## amorphous InGaZnO$_{4}$ (a-InGaZnO$_{4}$), Zn atom (neighbours O at 1.93, 2.04 and 2.04 Å; H at 1.69 Å; nearest metal Zn at 2.70 Å; 1.69 Å from the defect) at an O vacancy holding one H (charge 0; as H on metal; the missing O was bonded to 1 Ga and 3 Zn; nearest metals Zn at 1.7 Å, Zn at 1.9 Å, Ga at 2.1 Å, Zn at 2.2 Å and In at 3.4 Å)
HSE06 on r2SCAN geometries results
remark: not checked against measurements; a learned potential made the glass; it may ionize in a larger cell; the isotropic part lacks core polarization; this form is never the stable one in HSE06
isotropic ⁶⁷Zn hyperfine coupling: -12.1 MHz
principal ⁶⁷Zn hyperfine value (smallest in size): -2.5 MHz
principal ⁶⁷Zn hyperfine value (middle in size): -13.1 MHz
principal ⁶⁷Zn hyperfine value (largest in size): -20.8 MHz

## amorphous Ga-Zn-O with Ga:Zn = 1:5, Zn atom (neighbours O at 1.94, 1.95 and 2.00 Å; nearest metal Zn at 2.51 Å; 2.19 Å from the defect) at an O vacancy holding one H (charge 0; as H on metal; the missing O was bonded to 5 Zn; nearest metals Zn at 2.0 Å, Zn at 2.2 Å, Zn at 2.2 Å, Zn at 2.4 Å and Zn at 2.5 Å)
HSE06 on r2SCAN geometries results
remark: not checked against measurements; a learned potential made the glass; it may ionize in a larger cell; the isotropic part lacks core polarization; this form is never the stable one in HSE06
isotropic ⁶⁷Zn hyperfine coupling: 243 MHz
principal ⁶⁷Zn hyperfine value (smallest in size): 231 MHz
principal ⁶⁷Zn hyperfine value (middle in size): 236 MHz
principal ⁶⁷Zn hyperfine value (largest in size): 263 MHz